Computed values

Calculations on monoclinic KSbSe$_2$ in Cc, no. 9 with DD-r²SCANH with spin-orbit coupling yield a theoretical VBM–CBM gap of 2.46 eV. With HSE06, we obtain for CaBrCl in Pmn21 a theoretical VBM–CBM gap of 5.98 eV. Calculations on tetragonal Ag$_2$WS$_4$ in I$\bar{4}$2m, no. 121 with HSE06 yield a theoretical VBM–CBM gap of 2.06 eV. Calculations on CaYAlO4 in Cmcm with r²SCAN yield a theoretical VBM–CBM gap of 3.89 eV. Calculations on trigonal LiMgAlH$_6$ in P321, no. 150 with HSE06 yield a theoretical VBM–CBM gap of 4.54 eV. With r²SCAN, we obtain for AuZnGa in F-43m a theoretical VBM–CBM gap of 0.00 eV. Calculations on cubic LaOF in F$\bar{4}$3m, no. 216 with HSE06 yield a theoretical VBM–CBM gap of 6.72 eV. With HSE06, we obtain for NaCdP in Pnma a theoretical VBM–CBM gap of 0.87 eV. With DD-r²SCANH with spin-orbit coupling, we obtain for tetragonal NaInAl$_2$Te$_4$ in I422, no. 97 a theoretical VBM–CBM gap of 2.35 eV. With HSE06+D3, we obtain for tetragonal AuAlCl$_4$ in P$\bar{4}$2c, no. 112 a theoretical VBM–CBM gap of 3.71 eV. Experiment gives Bi2GeTe4 (R-3m) a band gap of 0.2 eV (0 K). With HSE06, we obtain for rhombohedral Bi$_2$GeTe$_4$ in R$\bar{3}$m, no. 166 a theoretical VBM–CBM gap of 1.09 eV. With HSE06, we obtain for rhombohedral RbAsCl$_6$ in R$\bar{3}$, no. 148 a theoretical VBM–CBM gap of 2.48 eV. With DD-r²SCANH with spin-orbit coupling, we obtain for sulvanite-type Cu$_3$NbS$_4$ in P$\bar{4}$3m, no. 215 a theoretical VBM–CBM gap of 2.97 eV. With r²SCAN+rVV10, we obtain for Cs2Sn2S5 in C2/c a theoretical VBM–CBM gap of 2.31 eV. With vdW-DF-cx, we obtain for Ge6HBr5 in P3m1 a theoretical VBM–CBM gap of 0.50 eV. Calculations on rhombohedral Ni$_4$MnO$_5$ in R$\bar{3}$m, no. 166 with r²SCAN+U yield a theoretical VBM–CBM gap of 2.86 eV. Calculations on LuAcS3 in Pnma with an optimally tuned hybrid with spin-orbit coupling yield a theoretical VBM–CBM gap of 1.96 eV. With HSE06, we obtain for monoclinic Zr$_5$Ti$_9$S$_{28}$ in P2/m, no. 10 a theoretical VBM–CBM gap of 0.82 eV. With HSE06, we obtain for monoclinic LaSiP$_3$ in P2$_1$/c, no. 14 a theoretical VBM–CBM gap of 1.27 eV. With HSE06, we obtain for n = 3 Ruddlesden-Popper Ca$_4$Ti$_3$O$_{10}$ a theoretical VBM–CBM gap of 4.03 eV. Calculations on hexagonal YBiH$_2$ in P6$_3$/mmc, no. 194 with r²SCAN yield a theoretical VBM–CBM gap of 0.00 eV. Calculations on rhombohedral NaInBr$_2$ in R$\bar{3}$m, no. 166 with r²SCAN+rVV10 yield a theoretical VBM–CBM gap of 2.40 eV. Calculations on trigonal Lu$_2$In$_4$O$_9$ in P$\bar{3}$c1, no. 165 with an optimally tuned hybrid with spin-orbit coupling yield a theoretical VBM–CBM gap of 4.41 eV. As measured, BaSnS2 (P21/c) has a band gap of 2.4 eV (monoclinic). With HSE06, we obtain for monoclinic BaSnS$_2$ in P2$_1$/c, no. 14 a theoretical VBM–CBM gap of 2.33 eV.